Computed values

| Crystal | Method | Remark | Thermochemical onset at 0 K [eV] |
|---|---|---|---|
| gas-phase dissociative ionization e⁻ + Si(O)MeCl → SiOCl + CH3⁺ + 2 e⁻ | r2SCAN-D4//ωB97X-D3(BJ) | not checked against measurements | 13.52 |